Simulation summary

We ran r²SCAN molecular dynamics on the recoil ejection of SiCl from the surface of α-cristobalite SiO2(101) with 4.9 single silanols per nm², then modified (added HCl: 0.6 per nm²) (kick along the outward normal to the group SiCl as a whole, which has 3 Si-O bonds to the surface and whose Si lies 3.51 Å below the highest atom, 1.63 nm² cell at 0 K, one trajectory after a recoil of 41.5 eV) and found that its attractive force drawing SiCl back to the surface after 4.82 fs is 9.49 eV/Å, its attractive force drawing SiCl back to the surface after 9.72 fs is 11.54 eV/Å, its attractive force drawing SiCl back to the surface after 14.73 fs is 8.38 eV/Å, its attractive force drawing SiCl back to the surface after 20.75 fs is 5.34 eV/Å, its attractive force drawing SiCl back to the surface after 26.05 fs is 3.12 eV/Å and its attractive force drawing SiCl back to the surface after 32.43 fs is 2.93 eV/Å.